DFT results

| Formula | Symmetry | Method | Remark | Result |
|---|---|---|---|---|
| Mg₃AsN | I4/mcm, No. 140 | HSE06 hybrid DFT | - | calculated E_gap 2.24 eV |
| Cs₂Pt₃In₅ | R-3m, No. 166 | r2SCAN+rVV10 | - | magnetic moment per atom 0.00 μB/atom |
| Heusler MgNi₂Sn | - | r2SCAN meta-GGA | - | magnetic moment per atom 0.00 μB/atom |
| K3LaF6 | Ia-3 | r2SCAN+rVV10 | - | modulus of elasticity in shear 11 GPa; Young's modulus 28 GPa |
| Tl2Ge7S8 | P21/c | vdW-DF3-opt2 | - | calculated density 5.03 g/cm³; formation energy with respect to competing phases 36 meV per atom |
| Cu₂TiSi₄O₁₂ | C2/m, No. 12 | r2SCAN+U+rVV10 | - | highest magnetic moment on any atom 0.69 μB; volume magnetization μ0M 0.00 T; magnetic energy difference ΔE = E_other − EFM (lowest-energy other order) -1 meV per magnetic atom |
| Ta₃C₂S₂ | P-3m1, No. 164 | r2SCAN meta-GGA | - | magnetic moment per atom 0.00 μB/atom |
| CaGa4O7 | C2/c | derived from a search for surface states (r2SCAN) | may differ on a face or cut of like energy | semilocal Eg(surface)/Eg(bulk) 86 % |
| Nb₅Si₂S₄ | I4/mcm, No. 140 | r2SCAN meta-GGA | - | calculated density 4.94 g/cm³; formation energy with respect to competing phases 311 meV per atom; cohesive energy of the solid 5.62 eV per atom; DOS at EF 0.27 per eV per atom |
| ordered Mg₀.₈Cd₀.₂Te | P3m1, No. 156 | r2SCAN+rVV10 | - | magnetic moment per atom 0.00 μB/atom |
| Cs₂Ir₅O₁₀ | C2/m, No. 12 | r2SCAN meta-GGA | - | enthalpy of formation -0.94 eV per atom |
| BaSiC3 | P6/mmm | r2SCAN meta-GGA | - | enthalpy of formation -0.24 eV per atom |